Crystal, Symmetry, Case, Theory, Remark, Result
Ti4TaAl5, P4/mmm, -, r²SCAN+rVV10, -, DOS near EF (about ±0.2 eV) 0.718 states/eV per atom
VCrMnGe, F-43m, -3.6% uniaxial strain along [110], WC, doubtful, DOS near EF (about ±0.2 eV) 0.845 states/eV per atom; Fermi velocity averaged over the Fermi surface 2.020 10⁵ m/s; orbital moment of the most magnetic element 0.012 μ_B
LiRhSi2, "P21/m, monoclinic", with the lattice vectors of MgRhSi2, DFT-HSE06, -, DOS near EF (about ±0.2 eV) 0.260 states/eV per atom
V3NbCo2, "P4/mmm, tetragonal", -, DFT (LDA), -, DOS near EF (about ±0.2 eV) 1.708 states/eV per atom; largest on-site spin moment 0.000 μ_B
Ag9Cu, P4/m, "+3% biaxial strain in the (100) plane, other dimensions held", AM05, -, DOS near EF (about ±0.2 eV) 0.279 states/eV per atom
VFe2Pd6, Fmmm, -1% uniaxial strain along [001], DFT-r2SCAN, doubtful, "DOS near EF (about ±0.2 eV) 0.658 states/eV per atom; spin polarization P close to the Fermi level -51.21 %; largest on-site spin moment 3.371 μ_B; strain-induced change in total energy 0.568 meV per atom; σ (uniaxial, tension positive) -1.077 GPa"
CoNiGe2Si2, R3m, +3% biaxial strain in the (0001) plane, DFT (LDA), -, DOS near EF (about ±0.2 eV) 0.282 states/eV per atom
Ta4VPd, "Amm2, orthorhombic", -, DFT-PBEsol, -, DOS near EF (about ±0.2 eV) 0.893 states/eV per atom